r²SCAN+rVV10 gives I2 Pu1 (space group P6_3mc) a theoretical band gap of 0.00 eV.

HSE06 gives a random mixed crystal of InPAs (As content 88.9%) (space group F-43m) a theoretical band gap of 0.53 eV.

HSE06 predicts that a random alloy of Zn0.75Mg0.25GeAs2 (space group I-42d) has a theoretical band gap of 1.10 eV.

r²SCAN+rVV10 predicts that Nb1 S6 V2 (space group C2/m) has a theoretical band gap of 0.00 eV.

r²SCAN+U predicts that Fe-langasite Sr3Fe3NbSi2O14 has a theoretical band gap of 2.98 eV.

HSE06 predicts that a random mixed crystal of CuGa0.75B0.25S2 (space group I-42d) has a theoretical band gap of 2.52 eV.

HSE06 gives a random mixed crystal of Zn0.5Mg0.5Al2O4 (space group Fd-3m) a theoretical band gap of 6.48 eV.

HSE06 gives a random mixed crystal of (Bi0.75Sb0.25)2MgO6 (space group P4_2/mnm) a theoretical band gap of 1.34 eV.

HSE06 gives a random mixed crystal of CuB0.5Fe0.5S2 (space group I-42d) a theoretical band gap of 1.52 eV.

r²SCAN+rVV10 gives Mg1 O6 Te1 W1 (space group R3) a theoretical band gap of 3.50 eV.

r²SCAN+rVV10 predicts that S2I2O11 (space group P21/c) has a theoretical band gap of 3.31 eV.

HSE06 gives a random mixed crystal of Mo0.625Cr0.375Te2 (space group P6_3/mmc) a theoretical band gap of 0.23 eV.